monoclinic Pd2Ni3B2 (space group C2/m) | DFT-r2SCAN | avg. NN distance at the Pd site (2 neighbors): 2.225 Å